Crystal, Symmetry, Theory, Density of states within about 0.2 eV of the Fermi energy [states/eV per atom]
Ir₂Ag₅, #12, HSE06, 0.422
MgAg₂Al₂, #12, HSE06, 0.205